compound	symmetry	case	theory	remark	computed energy band gap [eV]
Al4SeS3Cl4	P3m1	-	HSE06+D3	-	4.9
TlCs2Sb	P2_1/m, monoclinic	-	MS0	-	0.6
MoWS3Se	-	atomically thin sheet	r²SCAN+SOC	-	1.5
Ag2CaGeS4	I222, orthorhombic	-	PBEsol	doubtful: the gap is so narrow that the bands may be crossed or inverted	0.1
Sr2SbBr	-	film with its surfaces parallel to the (001) planes, t_film ≈ 10 Å, surface ∥ parent {100}_cubic, outermost Sb → Bi	WC	-	0.9
NiCu4	-	(110) film, about 8 Å thick ({210} on the underlying cubic axes)	PBEsol	-	0.0
YScGa	Pnma	(001) surface, 8.2 Å film	r²SCAN-L	-	0.0
(100) Co5Fe2Ge surface	Pbam, orthorhombic	t_film = 12.2 Å	HSE06	-	0.0
PtSe4	P2_1/c, monoclinic	-	TM	-	0.0
Cu3Si2	R-3m, rhombohedral	-	HISS	-	0.0
(100) ordered Ge0.25Si0.75 surface	P-4m2, tetragonal	hydrogen-terminated film, 13.6 Å thick	HSE06	-	1.4
Sc6Pd2Ga3Sn	I4mm	-	HSE06	-	0.0